SnGeSe₄(1 0 1) (P4̄2c), film thickness 15.1 Å | r2SCAN | ionization potential 5.4 eV
Ca2CuFeO3Se (P4/nmm), (100) surface, 9.5 Å film | HSE06 | ionization potential 3.4 eV
KLiCu₂Cl₄ (potassium lithium copper chloride) (I222), (0 0 1) surface plane, film thickness 16.0 Å | mBEEF (remark: doubtful: the result may owe much to the strain of another method's geometry) | ionization potential 5.5 eV
Zn₃BeS₂Se₂(112̄0) (R3m), film thickness 7.6 Å | r2SCAN | ionization potential 6.3 eV